Relaxed structures from a DFT study of Ga on Si's site next to Mg on Si's site in SiC (P63mc)

They can include metastable forms and reference structures, such as a clean host or a free molecule. Learned potentials proposed many of the starting structures, and made any amorphous part.

A periodic cell (C200GaMgSi198, net moment 3 μB), relaxed in r2SCAN:
400
Lattice="15.3893 0 0 -7.6947 13.3275 0 0 0 20.1545" pbc="T T T"
Si 3.078 0 0
Si 6.155 0 0
Si 1.539 2.665 -0.002
Si 4.616 2.666 0.002
Si 7.694 2.665 -0.002
Si -3.078 5.332 -0.002
Si 3.077 5.332 0.002
Si 6.155 5.332 0.002
Si -4.617 7.997 -0.001
Si -1.54 7.997 -0.001
Si 1.538 7.997 0.001
Si 4.616 7.997 0
Si 7.694 7.997 0.001
Si -6.155 10.663 -0.001
Si -3.078 10.663 0
Si -0.001 10.663 -0.001
C 0.001 0.002 1.885
C 3.078 0.001 1.888
C 6.155 0.001 1.888
C 9.232 0.002 1.885
C 12.311 0.003 1.883
C -1.54 2.667 1.885
C 1.538 2.664 1.884
C 4.616 2.667 1.889
C 7.694 2.664 1.884
C 10.772 2.667 1.885
C -3.078 5.332 1.886
C -0.003 5.332 1.883
C 3.077 5.332 1.889
C 6.156 5.332 1.889
C 9.236 5.332 1.883
C -4.617 7.998 1.887
C -1.54 7.998 1.887
C 1.539 7.997 1.888
C 4.616 7.999 1.888
C 7.694 7.997 1.888
C -6.156 10.664 1.887
C -3.078 10.663 1.888
C -0.001 10.664 1.887
C 3.076 10.665 1.883
C 6.157 10.665 1.883
Si -0.001 1.779 2.515
Si 3.077 1.779 2.519
Si 6.155 1.779 2.519
Si 9.233 1.779 2.515
Si 12.311 1.779 2.515
Si -1.54 4.444 2.516
Si 1.534 4.441 2.513
Si 4.616 4.444 2.524
Si 7.698 4.441 2.513
Si 10.773 4.444 2.516
Si -3.078 7.109 2.517
Si -0.001 7.108 2.516
Si 3.079 7.109 2.523
Si 6.154 7.109 2.523
Si 9.234 7.108 2.516
Si -4.617 9.775 2.518
Si -1.54 9.775 2.518
Si 1.538 9.775 2.516
Si 4.616 9.779 2.511
Si 7.695 9.775 2.516
Si -6.156 12.441 2.518
Si -3.078 12.441 2.519
Si -0.001 12.441 2.518
Si 3.077 12.443 2.512
Si 6.155 12.443 2.512
C -0.003 1.778 4.409
C 3.077 1.779 4.415
C 6.156 1.779 4.415
C 9.235 1.778 4.409
C 12.311 1.78 4.41
C -1.543 4.443 4.41
C 1.527 4.438 4.397
C 4.616 4.445 4.416
C 7.706 4.438 4.397
C 10.775 4.443 4.41
C -3.078 7.109 4.412
C -0.004 7.107 4.409
C 3.079 7.111 4.418
C 6.153 7.111 4.418
C 9.236 7.107 4.409
C -4.617 9.775 4.414
C -1.54 9.775 4.414
C 1.538 9.776 4.411
C 4.616 9.788 4.398
C 7.694 9.776 4.411
C -6.156 12.441 4.413
C -3.078 12.441 4.415
C -0.001 12.441 4.413
C 3.077 12.448 4.405
C 6.156 12.448 4.405
Si -0.001 0.004 5.033
Si 3.077 0.003 5.037
Si 6.155 0.003 5.037
Si 9.233 0.004 5.033
Si 12.311 0.006 5.031
Si -1.54 2.668 5.034
Si 1.535 2.667 5.034
Si 4.616 2.671 5.041
Si 7.698 2.667 5.034
Si 10.773 2.668 5.034
Si -3.078 5.332 5.035
Si -0.004 5.329 5.034
Si 3.063 5.325 5.038
Si 6.169 5.325 5.038
Si 9.237 5.329 5.034
Si -4.617 7.997 5.034
Si -1.54 7.997 5.034
Si 1.537 7.994 5.029
Si 4.616 8.016 5.043
Si 7.696 7.994 5.029
Si -6.157 10.664 5.035
Si -3.078 10.664 5.036
Si 0 10.664 5.035
Si 3.078 10.673 5.023
Si 6.155 10.673 5.023
C 0 0.006 6.923
C 3.078 0.001 6.927
C 6.155 0.001 6.927
C 9.233 0.006 6.923
C 12.311 0.009 6.922
C 1.526 2.652 6.924
C 4.616 2.669 6.93
C 7.706 2.652 6.924
C 10.775 2.667 6.924
C 13.847 2.667 6.924
C -3.078 5.332 6.925
C -0.022 5.331 6.925
C 2.98 5.279 6.889
C 6.252 5.279 6.889
C 9.255 5.331 6.925
C -4.614 7.997 6.924
C -1.543 7.997 6.924
C 1.527 7.992 6.913
C 7.706 7.992 6.913
C 4.616 8.108 6.918
C -6.155 10.665 6.927
C -3.078 10.664 6.926
C -0.002 10.665 6.927
C 3.068 10.697 6.909
C 6.165 10.697 6.909
Si 3.061 3.553 7.548
Si 6.171 3.553 7.548
Si 1.527 6.206 7.545
Ga 4.616 6.211 7.535
Si 7.705 6.206 7.545
Si 3.052 8.92 7.524
Si 6.181 8.92 7.524
Si 4.616 11.561 7.545
Si 1.536 0.888 7.553
Si 4.616 0.894 7.556
Si 7.697 0.888 7.553
Si 10.772 0.893 7.553
Si 13.85 0.893 7.553
Si -0.004 3.554 7.553
Si 9.236 3.554 7.553
Si 12.311 3.556 7.554
Si -1.546 6.219 7.555
Si 10.778 6.219 7.555
Si -3.078 8.887 7.553
Si -0.004 8.885 7.551
Si 9.236 8.885 7.551
Si -4.616 11.553 7.555
Si -1.541 11.553 7.555
Si 1.533 11.564 7.551
Si 7.7 11.564 7.551
C -0.029 8.888 9.45
C 9.262 8.888 9.45
C 2.876 9.006 9.376
C 6.356 9.006 9.376
C 1.521 11.578 9.45
C 4.616 11.558 9.448
C 7.712 11.578 9.45
C 1.539 0.887 9.451
C 4.616 0.885 9.453
C 7.694 0.887 9.451
C 10.773 0.893 9.452
C 13.849 0.893 9.452
C 3.061 3.524 9.452
C 6.172 3.524 9.452
C -0.005 3.553 9.453
C 9.238 3.553 9.453
C 12.311 3.555 9.453
C 4.616 5.973 9.497
C -1.544 6.218 9.454
C 1.532 6.215 9.453
C 7.7 6.215 9.453
C 10.776 6.218 9.454
C -3.078 8.888 9.451
C -4.614 11.552 9.452
C -1.542 11.552 9.452
Mg 4.616 7.995 9.992
Si 0 0.015 10.08
Si 3.078 0.001 10.076
Si 6.155 0.001 10.076
Si 9.233 0.015 10.08
Si 12.311 0.008 10.075
Si 1.526 2.657 10.08
Si 4.616 2.662 10.073
Si 7.706 2.657 10.08
Si 10.775 2.668 10.076
Si 13.847 2.668 10.076
Si -0.007 5.328 10.077
Si 3.046 5.294 10.107
Si 6.187 5.294 10.107
Si 9.239 5.328 10.077
Si 12.311 5.328 10.078
Si -4.605 7.989 10.08
Si -1.551 7.989 10.08
Si 1.508 7.986 10.08
Si 7.724 7.986 10.08
Si -6.152 10.665 10.076
Si -3.078 10.663 10.076
Si -0.005 10.665 10.076
Si 3.065 10.695 10.081
Si 6.167 10.694 10.081
C -0.002 0.002 11.969
C 3.077 -0.001 11.966
C 6.156 -0.001 11.966
C 9.234 0.002 11.969
C 12.311 0.001 11.967
C 1.533 2.661 11.971
C 4.616 2.665 11.966
C 7.7 2.661 11.971
C 10.773 2.665 11.968
C 13.849 2.665 11.968
C -3.078 5.329 11.968
C -0.004 5.328 11.97
C 3.06 5.317 11.994
C 6.172 5.317 11.994
C 9.237 5.328 11.97
C -4.614 7.994 11.968
C -1.542 7.994 11.968
C 1.533 7.994 11.97
C 7.7 7.994 11.97
C -6.156 10.661 11.965
C -3.078 10.661 11.966
C 0 10.661 11.965
C 3.076 10.666 11.969
C 6.156 10.666 11.969
C 4.616 7.99 12.153
Si -0.003 1.776 12.602
Si 3.076 1.776 12.597
Si 6.156 1.776 12.597
Si 9.236 1.776 12.602
Si 12.311 1.778 12.598
Si -1.542 4.441 12.6
Si 1.527 4.433 12.612
Si 4.616 4.438 12.604
Si 7.706 4.433 12.612
Si 10.774 4.441 12.6
Si -3.078 7.105 12.601
Si -0.006 7.104 12.601
Si 3.06 7.093 12.611
Si 6.173 7.093 12.611
Si 9.239 7.104 12.601
Si -4.616 9.773 12.597
Si -1.54 9.773 12.597
Si 1.537 9.773 12.597
Si 4.616 9.786 12.61
Si 7.696 9.773 12.597
Si -6.156 12.439 12.597
Si -3.078 12.439 12.596
Si 0 12.439 12.597
Si 3.077 12.443 12.601
Si 6.155 12.443 12.601
C -0.002 1.776 14.496
C 3.077 1.776 14.494
C 6.156 1.776 14.494
C 9.235 1.776 14.496
C 12.311 1.776 14.494
C -1.541 4.441 14.495
C 1.532 4.437 14.504
C 4.616 4.44 14.5
C 7.701 4.437 14.504
C 10.773 4.441 14.495
C -3.078 7.107 14.495
C -0.004 7.106 14.496
C 3.068 7.102 14.515
C 6.165 7.102 14.515
C 9.236 7.106 14.496
C -4.617 9.773 14.492
C -1.54 9.773 14.492
C 1.538 9.773 14.494
C 4.616 9.783 14.512
C 7.694 9.773 14.494
C -6.156 12.439 14.492
C -3.078 12.439 14.492
C 0 12.439 14.492
C 3.077 12.441 14.495
C 6.156 12.441 14.495
Si 0 0 15.117
Si 3.078 -0.001 15.116
Si 6.155 -0.001 15.116
Si 9.233 0 15.117
Si 12.311 0.001 15.118
Si 1.537 2.662 15.121
Si 4.616 2.663 15.119
Si 7.696 2.662 15.121
Si 10.773 2.665 15.118
Si 13.849 2.665 15.118
Si -3.078 5.33 15.118
Si -0.004 5.329 15.122
Si 3.073 5.323 15.124
Si 6.159 5.323 15.124
Si 9.236 5.329 15.122
Si -4.616 7.996 15.118
Si -1.541 7.996 15.118
Si 1.532 7.996 15.122
Si 4.616 7.995 15.115
Si 7.701 7.996 15.122
Si -6.155 10.662 15.116
Si -3.078 10.662 15.115
Si -0.002 10.662 15.116
Si 3.074 10.666 15.122
Si 6.159 10.666 15.121
C 0 0 17.005
C 3.078 -0.001 17.004
C 6.155 -0.001 17.004
C 9.233 0 17.005
C 12.311 0 17.005
C -1.54 2.665 17.006
C 1.538 2.664 17.008
C 4.616 2.664 17.007
C 7.694 2.664 17.008
C 10.772 2.665 17.006
C -3.078 5.331 17.006
C -0.002 5.331 17.008
C 3.077 5.329 17.011
C 6.156 5.329 17.011
C 9.234 5.331 17.008
C -4.617 7.997 17.006
C -1.54 7.997 17.006
C 1.537 7.997 17.01
C 4.616 7.996 17.007
C 7.696 7.997 17.01
C -6.155 10.662 17.005
C -3.078 10.662 17.004
C -0.001 10.662 17.005
C 3.076 10.662 17.009
C 6.157 10.662 17.009
Si 1.539 0.887 17.636
Si 4.616 0.887 17.637
Si 7.694 0.887 17.636
Si 10.772 0.889 17.635
Si 13.85 0.889 17.635
Si -0.001 3.553 17.637
Si 3.078 3.552 17.639
Si 6.155 3.552 17.639
Si 9.233 3.553 17.637
Si 12.311 3.554 17.636
Si -1.54 6.22 17.637
Si 1.538 6.219 17.639
Si 4.616 6.219 17.638
Si 7.695 6.219 17.639
Si 10.773 6.22 17.637
Si -3.078 8.886 17.636
Si -0.002 8.886 17.638
Si 3.077 8.885 17.637
Si 6.155 8.885 17.637
Si 9.235 8.886 17.638
Si -4.617 11.551 17.635
Si -1.54 11.551 17.635
Si 1.536 11.551 17.637
Si 4.616 11.551 17.636
Si 7.696 11.551 17.637
C 1.539 0.888 19.53
C 4.616 0.889 19.531
C 7.693 0.888 19.53
C 10.771 0.889 19.529
C 13.85 0.889 19.529
C -0.001 3.554 19.53
C 3.078 3.554 19.532
C 6.155 3.554 19.532
C 9.233 3.554 19.53
C 12.311 3.555 19.53
C -1.54 6.221 19.53
C 1.538 6.22 19.532
C 4.616 6.22 19.532
C 7.694 6.22 19.532
C 10.773 6.221 19.53
C -3.078 8.886 19.53
C -0.001 8.886 19.532
C 3.077 8.885 19.531
C 6.155 8.885 19.531
C 9.233 8.886 19.532
C -4.617 11.551 19.53
C -1.54 11.551 19.53
C 1.537 11.551 19.53
C 4.616 11.551 19.53
C 7.695 11.551 19.53
Si 0 0.001 20.152
Si 9.232 0.001 20.152
Si 12.311 0.001 20.151
Si -1.539 2.666 20.152
Si 10.772 2.666 20.152
Si -0.002 5.332 20.152
Si 9.234 5.332 20.152
Si 3.076 10.663 20.152
Si 6.156 10.663 20.152

A periodic cell (C200GaMgSi198, charge -1, net moment 2 μB), relaxed in r2SCAN:
400
Lattice="15.3893 0 0 -7.6947 13.3275 0 0 0 20.1545" pbc="T T T"
Si 3.078 0 0
Si 6.155 0 0
Si 1.539 2.664 -0.001
Si 4.616 2.665 0.003
Si 7.694 2.664 -0.001
Si -3.078 5.332 -0.002
Si 3.078 5.332 0.002
Si 6.155 5.332 0.002
Si -4.617 7.998 0
Si -1.54 7.998 0
Si 1.539 7.997 0.001
Si 4.616 7.997 0.001
Si 7.694 7.997 0.001
Si -6.155 10.663 0
Si -3.078 10.663 0
Si -0.001 10.663 0
C 0.001 0.003 1.884
C 3.078 0.002 1.889
C 6.155 0.002 1.889
C 9.232 0.003 1.884
C 12.311 0.004 1.882
C -1.54 2.667 1.885
C 1.538 2.664 1.884
C 4.616 2.667 1.89
C 7.694 2.664 1.884
C 10.772 2.667 1.885
C -3.078 5.333 1.886
C -0.003 5.333 1.882
C 3.077 5.332 1.889
C 6.156 5.332 1.889
C 9.236 5.333 1.882
C -4.616 7.999 1.887
C -1.54 7.999 1.887
C 1.538 7.998 1.888
C 4.616 7.999 1.886
C 7.694 7.998 1.888
C -6.155 10.664 1.888
C -3.078 10.664 1.889
C -0.002 10.664 1.888
C 3.075 10.666 1.882
C 6.157 10.666 1.882
Si -0.001 1.779 2.516
Si 3.077 1.78 2.521
Si 6.155 1.78 2.521
Si 9.233 1.779 2.516
Si 12.311 1.78 2.516
Si -1.54 4.444 2.517
Si 1.534 4.442 2.513
Si 4.616 4.445 2.525
Si 7.699 4.442 2.513
Si 10.773 4.444 2.517
Si -3.078 7.109 2.518
Si -0.001 7.108 2.516
Si 3.079 7.11 2.524
Si 6.153 7.11 2.524
Si 9.234 7.108 2.516
Si -4.617 9.775 2.519
Si -1.539 9.775 2.519
Si 1.538 9.776 2.517
Si 4.616 9.78 2.511
Si 7.694 9.776 2.517
Si -6.156 12.441 2.519
Si -3.078 12.441 2.52
Si -0.001 12.441 2.519
Si 3.077 12.444 2.512
Si 6.155 12.444 2.512
C -0.003 1.779 4.409
C 3.077 1.78 4.415
C 6.156 1.78 4.415
C 9.235 1.779 4.409
C 12.311 1.782 4.409
C -1.543 4.444 4.41
C 1.526 4.439 4.396
C 4.616 4.446 4.416
C 7.706 4.439 4.396
C 10.775 4.444 4.41
C -3.078 7.11 4.412
C -0.004 7.108 4.408
C 3.079 7.111 4.415
C 6.154 7.111 4.415
C 9.237 7.108 4.408
C -4.617 9.776 4.414
C -1.539 9.776 4.414
C 1.538 9.777 4.409
C 4.616 9.79 4.394
C 7.694 9.777 4.409
C -6.156 12.442 4.414
C -3.078 12.442 4.415
C 0 12.442 4.414
C 3.077 12.451 4.402
C 6.156 12.451 4.402
Si -0.002 0.005 5.034
Si 3.077 0.004 5.039
Si 6.156 0.004 5.039
Si 9.234 0.005 5.034
Si 12.311 0.007 5.032
Si -1.54 2.669 5.035
Si 1.535 2.669 5.036
Si 4.616 2.673 5.043
Si 7.698 2.669 5.036
Si 10.773 2.669 5.035
Si -3.078 5.333 5.037
Si -0.003 5.331 5.036
Si 3.063 5.327 5.04
Si 6.17 5.327 5.04
Si 9.236 5.331 5.036
Si -4.618 7.997 5.036
Si -1.539 7.997 5.036
Si 1.538 7.995 5.031
Si 4.616 8.017 5.044
Si 7.695 7.995 5.031
Si -6.158 10.664 5.037
Si -3.078 10.664 5.038
Si 0.002 10.664 5.037
Si 3.079 10.675 5.024
Si 6.154 10.675 5.024
C 0 0.008 6.922
C 3.077 0.002 6.928
C 6.155 0.002 6.928
C 9.233 0.008 6.922
C 12.311 0.011 6.921
C -1.542 2.668 6.924
C 1.527 2.653 6.924
C 4.616 2.67 6.931
C 7.705 2.653 6.924
C 10.774 2.668 6.924
C -3.078 5.333 6.926
C -0.021 5.333 6.925
C 2.98 5.28 6.886
C 6.252 5.28 6.886
C 9.254 5.333 6.925
C -4.614 7.998 6.925
C -1.542 7.998 6.925
C 1.528 7.992 6.909
C 7.705 7.992 6.909
C 4.616 8.111 6.908
C -6.156 10.665 6.927
C -3.078 10.664 6.927
C -0.001 10.665 6.927
C 3.069 10.7 6.902
C 6.164 10.7 6.902
Si 3.062 3.558 7.55
Si 6.171 3.558 7.55
Si 1.532 6.21 7.547
Ga 4.616 6.221 7.536
Si 7.701 6.21 7.547
Si 3.055 8.925 7.53
Si 6.178 8.925 7.53
Si 4.616 11.56 7.544
Si 1.535 0.89 7.555
Si 4.616 0.896 7.557
Si 7.697 0.89 7.555
Si 10.772 0.894 7.554
Si 13.85 0.894 7.554
Si -0.003 3.556 7.554
Si 9.236 3.556 7.554
Si 12.311 3.557 7.555
Si -1.545 6.22 7.556
Si 10.777 6.22 7.556
Si -3.078 8.887 7.555
Si 0.001 8.884 7.554
Si 9.232 8.884 7.554
Si -4.617 11.553 7.557
Si -1.539 11.553 7.557
Si 1.537 11.564 7.553
Si 7.696 11.564 7.553
C 2.892 8.999 9.362
C 6.341 8.999 9.362
C 4.616 11.558 9.444
C 1.539 0.888 9.452
C 4.616 0.885 9.454
C 7.694 0.888 9.452
C 10.773 0.894 9.452
C 13.849 0.894 9.452
C 3.062 3.526 9.453
C 6.171 3.527 9.453
C -0.005 3.553 9.454
C 9.237 3.553 9.454
C 12.311 3.555 9.453
C 4.616 5.963 9.482
C -1.543 6.218 9.455
C 1.534 6.215 9.454
C 7.698 6.215 9.454
C 10.776 6.218 9.455
C -3.078 8.887 9.452
C -0.025 8.886 9.451
C 9.258 8.886 9.451
C -4.615 11.552 9.453
C -1.541 11.552 9.453
C 1.523 11.58 9.45
C 7.71 11.58 9.45
Mg 4.616 7.998 10.041
Si 0 0.012 10.079
Si 3.077 0.001 10.076
Si 6.155 0.001 10.076
Si 9.232 0.012 10.079
Si 12.311 0.003 10.074
Si -1.541 2.668 10.076
Si 1.528 2.659 10.081
Si 4.616 2.664 10.074
Si 7.704 2.659 10.081
Si 10.774 2.668 10.076
Si -3.078 5.33 10.078
Si -0.002 5.33 10.078
Si 3.05 5.298 10.113
Si 6.183 5.298 10.113
Si 9.235 5.33 10.078
Si -4.61 7.991 10.081
Si -1.547 7.991 10.081
Si 1.527 7.992 10.077
Si 7.706 7.992 10.078
Si -6.156 10.664 10.075
Si -3.078 10.663 10.076
Si -0.001 10.664 10.075
Si 3.066 10.68 10.073
Si 6.166 10.68 10.073
C 3.076 -0.001 11.966
C 6.156 -0.001 11.966
C 9.235 0 11.969
C 15.386 0 11.969
C 1.533 2.661 11.972
C 4.616 2.664 11.968
C 7.7 2.661 11.972
C 10.773 2.664 11.968
C 13.849 2.664 11.968
C -3.078 5.329 11.968
C -0.003 5.328 11.971
C 3.062 5.319 11.998
C 6.17 5.319 11.998
C 9.236 5.328 11.971
C -4.616 7.994 11.969
C -1.541 7.994 11.969
C 1.54 7.992 11.97
C 7.692 7.992 11.97
C -3.078 10.661 11.966
C 0.001 10.66 11.966
C 3.08 10.659 11.966
C 6.153 10.659 11.966
C 9.232 10.66 11.966
C 4.616 13.326 11.965
C 4.616 7.98 12.127
Si -0.003 1.774 12.6
Si 3.076 1.777 12.597
Si 6.156 1.777 12.597
Si 9.236 1.774 12.6
Si 12.311 1.774 12.596
Si -1.54 4.441 12.598
Si 1.532 4.437 12.612
Si 4.616 4.442 12.605
Si 7.7 4.437 12.612
Si 10.773 4.441 12.598
Si -3.078 7.106 12.6
Si 0.003 7.107 12.599
Si 3.091 7.108 12.622
Si 6.142 7.108 12.622
Si 9.229 7.107 12.599
Si 4.616 9.746 12.609
Si -4.619 9.772 12.595
Si -1.538 9.772 12.595
Si 1.543 9.768 12.594
Si 7.689 9.768 12.594
Si -6.158 12.437 12.595
Si -3.078 12.438 12.595
Si 0.001 12.437 12.595
Si 3.079 12.432 12.596
Si 6.153 12.432 12.596
C -0.002 1.774 14.496
C 3.077 1.776 14.494
C 6.156 1.776 14.494
C 9.235 1.774 14.496
C 12.311 1.775 14.493
C -1.541 4.441 14.495
C 1.532 4.436 14.505
C 4.616 4.441 14.504
C 7.701 4.436 14.505
C 10.774 4.441 14.495
C -3.078 7.107 14.495
C -0.003 7.106 14.496
C 3.06 7.096 14.523
C 6.173 7.096 14.523
C 9.236 7.106 14.496
C -4.617 9.772 14.492
C -1.539 9.772 14.492
C 1.54 9.77 14.495
C 4.616 9.787 14.514
C 7.693 9.77 14.495
C -6.157 12.437 14.492
C -3.078 12.438 14.492
C 0 12.437 14.492
C 3.077 12.438 14.493
C 6.156 12.438 14.493
Si 3.077 -0.001 15.114
Si 6.156 -0.001 15.114
Si 1.536 2.662 15.12
Si 4.616 2.665 15.118
Si 7.696 2.662 15.12
Si 10.773 2.664 15.116
Si 13.849 2.664 15.116
Si -3.078 5.33 15.116
Si -0.003 5.329 15.12
Si 3.072 5.328 15.127
Si 6.16 5.328 15.127
Si 9.235 5.329 15.12
Si -4.617 7.995 15.116
Si -1.539 7.995 15.116
Si 1.536 7.992 15.125
Si 4.616 7.993 15.108
Si 7.696 7.992 15.125
Si -3.078 10.661 15.114
Si 0.002 10.659 15.114
Si 3.08 10.662 15.121
Si 6.153 10.662 15.121
Si 9.231 10.659 15.114
Si 1.54 13.325 15.115
Si 4.616 13.325 15.114
Si 7.693 13.325 15.115
C 0 -0.001 17.005
C 3.078 -0.001 17.004
C 6.155 -0.001 17.004
C 9.233 -0.001 17.005
C 12.311 -0.001 17.004
C -1.54 2.665 17.005
C 1.539 2.663 17.008
C 4.616 2.663 17.008
C 7.694 2.663 17.008
C 10.772 2.665 17.005
C -3.078 5.331 17.005
C -0.002 5.331 17.009
C 3.077 5.326 17.016
C 6.156 5.326 17.016
C 9.234 5.331 17.009
C -4.617 7.997 17.006
C -1.54 7.997 17.006
C 1.534 7.998 17.014
C 4.616 7.995 17.007
C 7.698 7.998 17.014
C -6.155 10.662 17.005
C -3.078 10.662 17.004
C -0.002 10.662 17.005
C 3.074 10.662 17.01
C 6.158 10.662 17.01
Si 1.539 0.887 17.635
Si 4.616 0.887 17.636
Si 7.694 0.887 17.635
Si 10.772 0.887 17.634
Si 13.85 0.887 17.634
Si 0 3.553 17.636
Si 3.078 3.552 17.64
Si 6.155 3.552 17.64
Si 9.233 3.553 17.636
Si 12.311 3.554 17.635
Si -1.54 6.22 17.636
Si 1.539 6.219 17.639
Si 4.616 6.219 17.638
Si 7.694 6.219 17.639
Si 10.773 6.22 17.636
Si -3.078 8.885 17.635
Si -0.001 8.886 17.638
Si 3.078 8.884 17.636
Si 6.154 8.884 17.636
Si 9.234 8.886 17.638
Si -4.617 11.55 17.634
Si -1.54 11.55 17.634
Si 1.537 11.55 17.636
Si 4.616 11.549 17.635
Si 7.695 11.55 17.636
C 1.539 0.888 19.529
C 4.616 0.888 19.531
C 7.693 0.888 19.529
C 10.771 0.889 19.528
C 13.851 0.889 19.528
C 0 3.554 19.53
C 3.078 3.553 19.534
C 6.155 3.553 19.534
C 9.233 3.554 19.53
C 12.311 3.555 19.529
C -1.54 6.221 19.53
C 1.538 6.22 19.533
C 4.616 6.22 19.533
C 7.695 6.22 19.533
C 10.773 6.221 19.53
C -3.078 8.887 19.53
C -0.002 8.887 19.533
C 3.077 8.886 19.532
C 6.156 8.886 19.532
C 9.234 8.887 19.533
C -4.617 11.551 19.53
C -1.54 11.551 19.53
C 1.536 11.552 19.53
C 4.616 11.552 19.529
C 7.696 11.552 19.53
Si 0.001 0.001 20.152
Si 9.232 0.001 20.152
Si 12.311 0.001 20.15
Si -1.539 2.666 20.152
Si 10.772 2.666 20.152
Si -0.001 5.332 20.152
Si 9.234 5.332 20.152
Si 3.076 10.663 20.151
Si 6.156 10.663 20.151
